Simulation summary

We ran HSE12s on the (010) surface of TiRh2 (space group Pnma) (8.2 Å film) and found that its density of states within about 0.2 eV of the Fermi level is 0.497 states/eV per atom. We ran PBEsol on a Pt₅NiCu₄(110) slab (space group No. 123) (7.7 Å thick) and found that its density of states within about 0.2 eV of the Fermi level is 1.077 states/eV per atom, its spin polarisation near the Fermi level is -26.19 % and its largest spin moment on one atom is 0.807 μB. We ran r2SCAN+rVV10 on Co₆PdNi (space group No. 156) and found that its density of states within about 0.2 eV of the Fermi level is 0.789 states/eV per atom, its spin polarisation near the Fermi level is -65.19 % and its largest spin moment on one atom is 2.040 μB. When the (101) surface of MnFe2Ni3 (space group P4/mmm) (9.5 Å film) is calculated with SCAN+rVV10, the density of states within about 0.2 eV of the Fermi level is 0.606 states/eV per atom, the spin polarisation near the Fermi level is -40.06 % and the largest spin moment on one atom is 3.815 μB. When an YNi₄P₂(001) slab (space group No. 136) (8.9 Å thick) is calculated with MVS, the density of states within about 0.2 eV of the Fermi level is 0.806 states/eV per atom. When a Ba₆PdAg₅(100) slab (space group No. 65) (8.4 Å thick) is calculated with HSE06, the density of states within about 0.2 eV of the Fermi level is 0.705 states/eV per atom. When a Hf₁₀Ga₆C(11-20) slab (space group No. 162) (7.9 Å thick) is calculated with r²SCAN, the density of states within about 0.2 eV of the Fermi level is 0.810 states/eV per atom. We ran PBEsol on a slab model of the (100) surface of TaGeSb (~7 Å thick, indexed on the ordered crystal's axes, outermost Ta replaced by Zr) and found that its density of states within about 0.2 eV of the Fermi level is 0.511 states/eV per atom. We ran HSE06 on a MgAu₂Ga(10-10) slab (space group No. 194) (3.8 Å thick) (remark: doubtful) and found that its density of states within about 0.2 eV of the Fermi level is 0.295 states/eV per atom. When a Ta₃W₂Mo₂(001) slab (space group No. 2) (11.9 Å thick) is calculated with HSE06, the density of states within about 0.2 eV of the Fermi level is 0.564 states/eV per atom. When a Fe₄Co(10-11) slab (space group No. 164) (8.4 Å thick) is calculated with PBEsol (remark: doubtful), the density of states within about 0.2 eV of the Fermi level is 1.440 states/eV per atom, the spin polarisation near the Fermi level is -6.01 % and the largest spin moment on one atom is 2.624 μB. We ran HSE06 on SrRuSi₂ (space group No. 11) and found that its density of states within about 0.2 eV of the Fermi level is 0.337 states/eV per atom. We ran r²SCAN on a Ti₆Ir₅(010) slab (space group No. 65) (12.7 Å thick) and found that its density of states within about 0.2 eV of the Fermi level is 0.698 states/eV per atom. When a VCo₄Al₅(101) slab (space group No. 123) (11.0 Å thick) is calculated with r²SCAN (remark: doubtful), the density of states within about 0.2 eV of the Fermi level is 0.370 states/eV per atom, the spin polarisation near the Fermi level is 15.14 % and the largest spin moment on one atom is 1.736 μB. We ran PBEsol on Ag₅Cu₃ (space group No. 12) and found that its density of states within about 0.2 eV of the Fermi level is 0.276 states/eV per atom. When a Cu₈Si(100) slab (space group No. 139) (15.0 Å thick) is calculated with LDA, the density of states within about 0.2 eV of the Fermi level is 0.286 states/eV per atom.